Simulation summary

ωB97M-V//ωB97X-D3(BJ) gives the formation of Al(CH2)(CH3)2 and CH4 from Al(CH3)3 and CH3 via gas-phase abstraction (remark: this method missed its lab check on activation energies) an activation enthalpy at 298 K (from separated reactants, doublet path) of 46.2 kJ/mol. r²SCAN+rVV10//rev-vdW-DF2 gives Br–H bond scission of HBr* to Br* + H* over Mo(321) (remark: the same calculation in rev-vdW-DF2 missed its lab check; the saddle is mainly another motion than the bond's breaking) an activation barrier from the adsorbed reactant of 0.08 eV and an energy of the transition state relative to the gas-phase reactant of -0.61 eV. r²SCAN+rVV10 with PBEsol's Born charges and ε∞ gives the perovskite compound SrTiO3 ((110) film at +0.5% biaxial strain, space group P1, pseudocubic axes a ≤ b, single domain at 0 K and fixed strain) (remark: this method missed its lab check; functionals disagree on how polar it is; seems to include a switch that may be irreversible; the cell is polar, so this may be a frozen ferroelectric's response; its symmetry isn't settled; r2SCAN+rVV10 missed a lab check of how strain shifts anatase's soft mode; omits the quantum motion that keeps real SrTiO3 non-polar) a polarization induced by 1 MV/cm (normal to the film, in the softer sense) of 34.57 μC/cm² and an energy density stored at 1 MV/cm (normal to the film, in the softer sense) of 6.07 J/cm³. HSE06-D3(BJ)//r²SCAN+rVV10 predicts that the reaction O-[C3H9Si]* + Hf(NMe2)4 → O-Hf(NMe2)3* + [C3H9Si]NMe2 (Hf(NMe2)4 = tetrakis(dimethylamido)hafnium) at a full inhibitor layer of (dimethylamino)trimethylsilane (bound by SiMe3(NMe2) + H* → SiC3H9* + C2H7N; 3.4 per nm²), less one molecule per cell, on amorphous InGaZnO4 with 6.9 OH per nm² (1.16 nm² cell) (remark: not checked against measurements; one patch of a glass that a learned potential made; the slab has a lower form) has a transition-state energy (relative to the separated reactants) of 1.90 eV, an activation barrier (from the adsorbed state) of 2.78 eV, a reaction energy (from the separated reactants to the adsorbed products) of 1.35 eV and a reaction energy (from the separated reactants to the separated products) of -0.03 eV. PBEsol on r²SCAN geometries gives a vacancy of Ta in amorphous Ni50Ta50 (mean over sites) (remark: not checked against measurements; a learned potential made the glass; only 2 sites gave a value; sites were chosen for an easy hop of the host's atom) a barrier for a neighbouring Ta atom to hop in of 0.14 eV. ωB97M-V/SMD//B3LYP-D4 gives aqueous-phase scission of the silicon–oxygen bond in SiF3-OSiF3 (a molecular model for SiO2) by HF (3 further explicit waters, etchant at 1 mol/L, an alternative to the lowest path found, associative path) (remark: this method missed its lab check; rough, as a constrained structure stands in for a saddle) a Gibbs energy barrier at 25 °C (largest rise from the reactants or any minimum reached first) of 26.2 kJ/mol. r²SCAN+rVV10 gives the reaction [C6H5N]H* + TiCl4 → [C6H5N]TiCl3* + HCl at a full inhibitor layer of aniline (bound by aniline → C6H6N* + ½ H2; 4.5 per nm²), less one molecule per cell, on clean TiN(100) surface (1.78 nm² cell) (remark: not checked against measurements) a reaction energy (from the separated reactants to the separated products) of -1.23 eV. ωB97M-V//r²SCAN+rVV10 predicts that the reaction Zn(CH3)2(g) + H* → ZnCH3* + CH4(g) (exchange with a surface group; the molecule's C atom bonds to the surface group's H atom, and the rest of the molecule stays on the surface) at a surface P atom on H-covered 2×2 InP(001) surface (one H on each dimer, 1.39 nm² cell) (remark: not checked against measurements) has an activation barrier (from the adsorbed state) of 1.43 eV, a transition-state energy (relative to the separated reactants) of 0.82 eV, a reverse barrier (from the adsorbed products) of 2.18 eV and an overall barrier (largest rise from any state to a later one, desorption included) of 1.43 eV.